DFT results

compound; symmetry; case; method; remark; result
Al; Fm-3m; cleavage through a sheet of W on Al sites in the (111) plane, 3.63 W per nm² or 1 per 4 primitive cells of the plane, neutral cell, cut between atomic planes 2.30 Å apart; RPBE on rescaled r²SCAN geometries; not checked against measurements; "change in rigid work of separation per W atom relative to the pure crystal 0.80 eV; critical stress σc for rigid cleavage, estimated at the r²SCAN peak-stress opening 14.1 GPa; relative change in peak traction compared with the pure crystal, estimated at the r2SCAN peak opening 30.6 %"
cubic Cu; Fm-3m; cleavage fracture on a (111) plane decorated with W_Cu substitutional defects, 4.52 W atoms/nm² (1 per 4 primitive surface cells), charge-neutral supercell, cleaved between atomic layers 2.06 Å apart; r2SCAN; not checked against measurements; "change in rigid work of separation per W atom relative to the pure crystal 0.35 eV; maximum traction under rigid separation 24.5 GPa; relative change in maximum cleavage stress compared with the pristine crystal 10.3 %"